Calculated properties

According to hybrid DFT (HSE06), an O vacancy with added H and F near the interface of orthorhombic Hf0.5Zr0.5O2(100) on amorphous SiO2 (0.3 Å from interface 1, on the orthorhombic Hf0.5Zr0.5O2 side) (remark: one site in one model; not checked against measurements) has a binding energy (positive if bound) relative to a free H atom and a free F atom (Fermi level at mid-gap of orthorhombic Hf0.5Zr0.5O2) of 7.13 eV and a binding energy (positive if bound) relative to a free H atom and a free F atom (Fermi level at the CBM of orthorhombic Hf0.5Zr0.5O2) of 7.58 eV.

According to DFT (r2SCAN), an O vacancy plus added H and F near the interface between amorphous SiO2 and the amorphous InGaZnO4 beneath it (2.2 Å into the a-InGaZnO4 from interface 1) (remark: one site in one model; a lower structure may be missing; not checked against measurements) has an E_b relative to isolated H and F atoms (positive if bound), charge state q = +2 before and after binding of 8.53 eV, an E_b (>0 bound, free-atom H and F reference) with E_F at the valence band edge of a-InGaZnO4 of 8.53 eV, a binding energy w.r.t. gas-phase H and F atoms, one of each (positive when bound), mid-gap Fermi level of a-InGaZnO4 of 8.53 eV and a H+F co-passivation binding energy relative to one free atom of each (positive if bound), E_F = E_VBM + E_g of amorphous InGaZnO4 of 8.53 eV.